Computed values

O_i point defect near the interface of a-HfO2 on a-Al2O3 (a-HfO2, 3.2 Å from interface 2, neighbours 1 Al + 1 Hf + 1 O at q = +2, 1 Al + 2 Hf at q = -2) was studied in TASK (remark: one site in one model; one charge is only metastable; the glass itself may hold the carrier; includes a wider rearrangement of the stack; not converged with the cell's size; its depth differs with its charge; the same calculation in HSE06 missed its lab check), where its (+2/+1) charge transition level above the VBM of amorphous HfO2 equals -0.27 eV.